{"compound": "clean W(110)", "system": "reaction HfCl4 → HfCl3* + Cl* at a full inhibitor layer of butanethiol (bound by BuSH → C4H9* + S* + ½ H2; 2.7 per nm²), less one molecule per cell,, 1.48 nm² supercell, gas pressure 10 Pa", "method": "transition-state theory on r²SCAN+rVV10", "remark": "not checked against measurements; an unconfirmed saddle; with estimated vibrations", "base-10 logarithm of the reverse rate coefficient in s⁻¹ at 250 °C": 9.3, "lg of the reactive collision probability at the surface at 250 °C": 0.0}
{"compound": "Si dangling bond (backed by two O and one Si) with added F near the interface of SiO2 on Si0.75Ge0.25(110) strained to Si", "system": "1.4 Å into the a-SiO2 from interface 1", "method": "HSE06 hybrid DFT", "remark": "one site in one model; the site was built around H, so may be tight; a lower structure may be missing; not checked against measurements", "fluorine binding energy (positive when bound, relative to the free atom) for a charge-conserving reaction at q = 0 [eV]": 6.52, "binding energy (BE) relative to gas-phase atomic F (E_F − E_VBM = 0 in Si0.75Ge0.25, positive means bound) [eV]": 6.17, "energy gain on capture of a neutral F atom from vacuum (Fermi level at the centre of the Si0.75Ge0.25 gap, positive if exothermic) [eV]": 6.52, "E_bind(F) (isolated-atom reference, exothermic positive, E_F = E_CBM of Si0.75Ge0.25) [eV]": 6.52}
{"compound": "amorphous In-Ga-Zn oxide (In:Ga:Zn = 1:1:2)", "system": "O atom (bonded to 2 In, 1 Ga and 1 Zn; to 2 In and 1 Ga without the defect; 3.56 Å from the defect) at an O vacancy (charge 0; the missing O was bonded to 1 In, 1 Ga and 2 Zn; nearest metals Zn at 1.6 Å, Zn at 1.7 Å, In at 2.1 Å, Ga at 2.9 Å and Ga at 3.7 Å)", "method": "LAK on r²SCAN geometries", "remark": "such values missed their lab check; a learned potential made the glass; includes a lasting rearrangement of the glass", "¹⁷O C_Q [MHz]": 3.74}
{"compound": "amorphous InGaZnO4 of low density (4.75 g/cm³)", "system": "O atom (bonded to 3 In and 1 Zn; 3.18 Å from the defect) at an O vacancy (charge 0; the missing O was bonded to 3 In; nearest metals In at 1.8 Å, In at 1.9 Å, In at 2.3 Å, Ga at 3.2 Å and Zn at 3.6 Å)", "method": "r2SCAN meta-GGA", "remark": "not checked against measurements; a learned potential made the glass; with the core hole its sign may differ", "O 1s XPS binding energy shift (initial-state approximation) referenced to the mean of all O sites in the defect-free film [eV]": 0.07, "initial-state O 1s core-level shift (CLS) from the same atom's binding energy in the pristine structure [eV]": -0.04}
{"compound": "HfZrO4", "space_group": "Pc", "system": "N on O's site next to Si on Hf's site, polar orthorhombic phase, Hf and Zr in alternate (001) planes, charge -1, on the O site with 2 Hf at 2.12 to 2.24 Å and 2 Zr at 2.15 to 2.26 Å, atom: N with 1 Si at 1.67 Å, 2 Zr at 2.21 to 2.27 Å and 1 Hf at 2.23 Å, part of the defect", "method": "PBEsol ΔSCF on r²SCAN geometries", "remark": "such values missed their lab check", "N 1s core-level shift with respect to N_O in the -1 charge state [eV]": 0.72}
{"compound": "near-interface Si dangling bond backed by three N, Si3N4 on GaN(1-100)", "system": "5.0 Å into the amorphous Si3N4 from interface 2, total charge 0, reaction: Si• + H2 → Si-H + H", "method": "HSE06 + transition-state theory with a kT/h prefactor", "remark": "one path at one site in one model; the bonds that change differ from those named; the released atom ends up bonded, not free; an end point may not be fully relaxed; not checked against measurements", "common logarithm of the forward rate coefficient in s⁻¹, with zero-point correction, at 125 °C": 9.5, "common logarithm of the forward rate coefficient in s⁻¹, with zero-point correction, at 400 °C": 11.1}
{"compound": "OsO4 + CO → OsO3 + CO2 (O transfer, gas phase)", "method": "PBE0-D3(BJ)//ωB97X-D3(BJ)", "remark": "the same calculation in ωB97M-V missed its lab check on activation energies; spin-contaminated", "Δ‡H at 298 K (singlet PES, referenced to separated reactants) [kJ mol⁻¹]": 138.4}
{"compound": "decomposition of surface-bound SiHCl3 to surface-bound SiCl3 and hydrogen adatom on Rh(111)", "method": "harmonic transition-state theory on optB88-vdW//rev-vdW-DF2", "remark": "the same calculation in rev-vdW-DF2 missed its lab check on barriers; it probably has a faster way to split; no saddle, as the path falls straight to the products", "log10 of the rate constant of the forward reaction in s⁻¹ at 200 °C": 10.9, "log10 of the rate constant of the forward reaction in s⁻¹ at 300 °C": 11.1, "log10 of the rate constant of the forward reaction in s⁻¹ at 400 °C": 11.3, "lg(k_rev/s⁻¹) at 300 °C, site-normalised, unit coverages": -2.6, "log10 of the reaction probability per gas-surface collision at 300 °C": -0.1}
{"compound": "decomposition of surface-bound SiH3OH to surface-bound SiH2OH and hydrogen adatom on Mo(321)", "method": "optB88-vdW//rev-vdW-DF2", "remark": "the same calculation in rev-vdW-DF2 missed its lab check; it probably has a faster way to split", "activation energy from the adsorbed reactant [eV]": 0.18, "energy of the activated complex relative to the reactant in the gas phase [eV]": -2.07}
{"compound": "ZrCl4 adsorbed on the fluorinated m-HfO2(-111) surface with a surface F density of 18.3 nm⁻²", "system": "molecularly adsorbed at 0.76 per nm²", "method": "RPA+rSE@PBEsol//r²SCAN+rVV10", "remark": "not checked against measurements; partly dissociated, with a bond stretched by over 18%; the surface is metastable, as it has a lower form", "adsorption energy, negative when adsorption is favourable [eV]": -1.04}
{"compound": "gas-phase HCl activation by Ni(CO)3 through oxidative addition to yield NiHCl(CO)3", "method": "ωB97M-V//ωB97X-D3(BJ)", "remark": "this method missed its lab check on transition metals' reaction enthalpies", "reaction enthalpy ΔH_r (298 K) [kJ mol⁻¹]": 14.6, "reaction free energy ΔG at 100 °C and 1 bar [kJ mol⁻¹]": 65.7, "reaction free energy ΔG at 200 °C and 1 bar [kJ mol⁻¹]": 79.8, "reaction free energy ΔG at 300 °C and 1 bar [kJ mol⁻¹]": 93.8, "reaction free energy ΔG at 400 °C and 1 bar [kJ mol⁻¹]": 107.8}
{"compound": "3-atom Cu cluster on β-Si3N4(0001) with 6.0 Si-H and 6.0 NH per nm²", "system": "lowest-energy 3D or upright configuration", "method": "r²SCAN+rVV10", "d_min(Cu-Cu) in the cluster [Å]": 2.30, "minimum distance to surface H atoms [Å]": 1.74, "net atomic charge summed over the cluster, Bader method [e]": -0.02, "sum of the Hirshfeld spin moments of the cluster atoms [Bohr magnetons]": 0.8, "cluster–substrate binding energy excluding the relaxation of the detached cluster (positive = bound) [eV]": 1.89}